Simulation summary

When vacancy-mediated Ni diffusion in Pd2Si [P-62m] (replacing palladium, with a palladium-site vacancy as its partner) is calculated with r²SCAN, the Bader charge on Ni at the saddle point is -0.04 e, the magnetic moment of Ni at the transition state is 0 μ_B, the relaxation volume at the saddle point is -0.9 Å^3, the closest Ni-Si contact in the saddle-point configuration is 2.35 angstrom and the closest Ni-Pd contact in the saddle-point configuration is 2.67 angstrom. When a surface Ni atom (bonded to 4 Si, and to N of the adsorbate; 0.3 Å above the adsorbate-free surface's top heavy atom) beside reacted Ta(NMe2)5 (split into C8H24N4Ta (on Ni and Si) and C2H6N (on Ni and Si)) on bare Pnma-NiSi(010) (shortest cell edge along b) (adsorbed at an areal density of 0.44/nm²) is calculated with r²SCAN on r²SCAN+rVV10 geometries (remark: the thin slab distorts; the surface is metastable, as it has a lower form; other products may be lower), the Bader charge on Ni in the ground state is -0.46 e and the Bader atomic charge q(Ni) in the core-hole final state, hole charge counted is -0.06 e. When an extra Ni atom in amorphous SiO2 of low density (charge 0, mean over cells) is calculated with r²SCAN (remark: the glass is a bond-switching model), the QTAIM charge of Ni at the transition state of migration is 0.12 e, the M_tot at the migration TS is 0.0 μ_B, the shortest interatomic distance to Ni at the migration transition state is 1.83 angstrom and the network deformation energy of the glass in the activated state of the diffusion hop is 1.83 eV. We ran r²SCAN on interstitial Ni in Nb4N3 [I4/mmm] and found that its Ni Bader charge is -1.21 e, its magnetic moment on the Ni atom is 0 μ_B, its relaxation volume is 10.2 Å^3 and its closest Ni-Nb contact is 2.27 angstrom.